Simulation summary

crystal; space group; system; method; binding energy of an extra hydrogen atom to the host lattice [eV]; volume change on inserting one H atom [Å3]; H-induced change in net cell magnetic moment (one atom added) [μB]
B2 In1 Ti2; P-6m2; hydrogen in an interstitial position; r²SCAN; 0.25; 1.2; 0.00
CoNiBeAl; F-43m; interstitial H; r²SCAN; -0.76; 4.0; 0.12
Pt3 Sc3 Zr2; P6₃/mcm; hydrogen in an interstitial position; r²SCAN; 1.10; -0.8; 0.00
Pb1 Pt2 Sn1; P-6m2; hydrogen in an interstitial position; r²SCAN; -0.77; 7.1; 0.00